Calculated properties

crystal	symmetry	case	functional	formation energy [eV]
CdAlSbTe	R3m, no. 160	neutral Cd monovacancy (V_Cd), Cd-rich	r2SCAN+rVV10	2.19